According to rev-vdW-DF2, the reaction Rh(acac)(cod)* → Rh(CH3C(O)CHC(CH2)O)(cod)* + H* on Rh(211) precovered with 5.6 CH3 per nm² (1.78 nm² cell, acac: acetylacetonate, cod: 1,5-cyclooctadiene) has a C–H distance in the transition state, breaking bond of 1.45 angstrom, a TS imaginary mode frequency with a frozen slab (absolute value) of 588 cm^-1, a net Bader charge on the adsorbate in the activated complex of -0.16 e and a ZPVE correction to the forward barrier height of -0.14 eV.